DFT results

[r²SCAN+rVV10] alpha-cristobalite SiO2 (101) surface carrying 4.9 × 10¹⁴ single silanols/cm², band of the Si-O stretch of O bonded to Hf and Si (mixed with the Hf-O stretch of O bonded to Hf and Si; motion of the slab's own bonds; one mode per cell) at the reacting site after the step O-H* + HfCp(NMe2)3 → O-Hf(C5H5)(NMe2)2* + HNMe2, cell covering 1.6 square nanometres (remark: not checked against measurements; the product may have lower forms): IR intensity per cell from the dynamic dipole normal to the surface = 380 km/mol
[r²SCAN+rVV10] Si(100)-(2×1), with one H on each dimer atom, band of the Si-H stretch of SiH bonded to three Si (one mode per cell) at the reacting site before the step Si-H* + Si(nPr)(OMe)3 → Si-Si(nPr)(OMe)2* + MeOH, 1.2 nm² cell (remark: not checked against measurements; this method's intensities are noisy on Si and Ge, and weak ones by twofold or more): IR intensity per cell from the dynamic dipole normal to the surface = 17 km/mol
[DFT-PBEsol] β-Si3N4(0001) with 6.0 NH2/nm² and 6.0 NH/nm², band of the antisymmetric N-H stretch of hydrogen-bonded NH2 bonded to Hf and Si (one mode per cell) at the reacting site before the step N-HfCl3* + NH3 → N-HfCl2(NH2)* + HCl (earlier: HfCl4 binds at N-H and loses Cl as HCl), cell covering 1.5 square nanometres (remark: not checked against measurements): IR intensity per cell from the dynamic dipole normal to the surface = 43 km/mol
[DFT-PBEsol] bare AlN(10-10), band of the skeletal bend at Al bonded to four N (mixed with the rock of CH3 bonded to Al and Si; symmetric Si-C stretch of CH3 bonded to Si; the higher in wavenumber of 2 such; one mode per cell) at the reacting site after the step SiMe3(NMe2) → SiMe3* + NMe2*, cell covering 0.9 square nanometres (remark: not checked against measurements; the product may have lower forms; less sure, as it couples to atoms that were held; rough, from few k-points): infrared band strength per cell, summed over the two in-plane axes = 260 km/mol